DFT results

the (1 1 10)[1-10] symmetric tilt grain boundary in C11b WSi2; LAK + Landauer transport (remark: the same calculation in r2SCAN missed its lab check on pure metals' clean boundaries; sensitive to the cell, as the crystal has few channels); specific resistance: 9.44 fΩ m²; mean electron reflection probability: 56.8 %; Landauer conductance per area: 0.06020 ×10¹⁵ S/m²
the Σ9 (221)[1-10] symmetric tilt grain boundary in fcc Cu; LAK + Landauer transport (remark: the same calculation in r2SCAN missed its lab check); specific resistance: 0.253 fΩ m²; mean electron reflection probability: 22.4 %; Landauer conductance per area: 0.8836 ×10¹⁵ S/m²